DFT results

## bare Cu(111), surface Cu atom (bonded to H and 9 Cu; 0.1 Å above the adsorbate-free surface's top heavy atom; one of 3 alike) beside the adsorbed product of the step aniline → NHPh* + H* (aniline dissociates at a bond to H), coverage 1.14 per nm²
r2SCAN on r2SCAN+rVV10 geometries results
remark: the product may have lower forms
Bader charge of Cu (ground state): 0.06 e
Bader charge of Cu (with the core hole, counting its charge): 0.55 e
range of the initial-state Cu 2p3/2 shifts over the like atoms (highest less lowest): 0.06 eV